Simulation summary

Crystal	Space group	Case	Method	Mean density of states in a window of roughly ±0.4 eV centred on EF [states/eV per atom]
HfTi2Ni2Si3	Pm	Hf_{Ni}× (3-fold site), 32 atoms per supercell	HISS	0.443
AuAgIn4	P4/mmm	v_{Au}×, 24 atoms per supercell	vdW-DF3-opt2	0.387